Within PW91, a nanosheet of Mo3S4Se2 (remark: doubtful) is found to have an ionization potential (IP) of 6.04 eV.

A nanosheet of MgS2Sn (+4% uniaxial strain along the shortest lattice vector, other dimensions fixed) was studied in HSE06@PBE (remark: doubtful), where its ionization potential (IP) equals 6.61 eV.

A nanosheet of MgO was studied in PBEsol, where its ionization potential (IP) equals 5.01 eV.

Within PBE, a nanosheet of Sb2Se3 is found to have an ionization potential (IP) of 5.48 eV.

A nanosheet of AlN (uniaxial Δa/a0 = +0.8%, with a the shortest lattice vector) was studied in PBE, where its ionization potential (IP) equals 5.32 eV.

Within vdW-DF-cx, a sheet of GeSb2Se4 (-0.8% biaxial strain in its plane) (remark: doubtful) is found to have an ionization potential (IP) of 4.79 eV.

A nanosheet of GaS was studied in HSE06, where its ionization potential (IP) equals 6.77 eV.

Within PBE, a nanosheet of GeSb2Te4 (remark: doubtful) is found to have an ionization potential (IP) of 4.58 eV.

A sheet of WSSe (+1% biaxial strain in its plane) was studied in PBEsol (remark: doubtful), where its ionization potential (IP) equals 5.86 eV.

A nanosheet of GeSb2SeTe3 was studied in PBE (remark: doubtful), where its ionization potential (IP) equals 5.79 eV.

A nanosheet of Pb2SSe was studied in HSE06@PBE (remark: doubtful), where its ionization potential (IP) equals 4.56 eV.

A nanosheet of Hf2SSe4Te3Zr2 (uniaxial Δa/a0 = +2%, with a the shortest lattice vector) was studied in PBE, where its ionization potential (IP) equals 5.07 eV.

Within LDA, a nanosheet of MoSeTe (-1.2% equibiaxial in-plane strain) (remark: doubtful) is found to have an ionization potential (IP) of 5.74 eV.

A nanosheet of AsSe3Sn (in-plane uniaxial ε = +4.8%, ⊥ shortest lattice translation, other dimensions kept constant) was studied in HSE03, where its ionization potential (IP) equals 5.63 eV.

A nanosheet of Br4ClGe4N was studied in SCAN (remark: doubtful), where its ionization potential (IP) equals 5.87 eV.

Within optB88-vdW, a nanosheet of MoTe4W (+1.5% equibiaxial in-plane strain) is found to have an ionization potential (IP) of 4.36 eV.

Within rev-vdW-DF2, a sheet of GeBi2SeTe3 (remark: doubtful) is found to have an ionization potential (IP) of 6.01 eV.

Within PBE, a sheet of BN (+1.6% biaxial strain in its plane) is found to have an ionization potential (IP) of 5.87 eV.

Within PBE+D4, a sheet of As4S3Se3 (remark: doubtful) is found to have an ionization potential (IP) of 5.24 eV.

Within HSE03, a sheet of Hf3ZrSe8 (+3% uniaxial strain along a shortest lattice vector) is found to have an ionization potential (IP) of 6.03 eV.

Within rev-vdW-DF2, a sheet of GeS is found to have an ionization potential (IP) of 5.16 eV.

A sheet of TiSnS4 (+2.4% biaxial strain in its plane) was studied in PBEsol, where its ionization potential (IP) equals 6.52 eV.

A nanosheet of O2Pt was studied in PBE, where its ionization potential (IP) equals 7.21 eV.

Within rev-vdW-DF2, a nanosheet of GaInTe2 is found to have an ionization potential (IP) of 5.40 eV.